Computed values

Crystal, Symmetry, Theory, Result
B2 IrAl, Pm-3m, DFT (PBEsol), mean Fermi velocity ⟨vF⟩ 3.988 10⁵ m/s; c44 138.2 GPa
Fe3Co2Mn, "P-3m1, #164", MACE-MPA-0 (machine-learned potential), G_VRH 85.85 GPa; E_VRH 219.9 GPa; c11 320.2 GPa; c12 107.9 GPa; c13 72.82 GPa; c33 356.8 GPa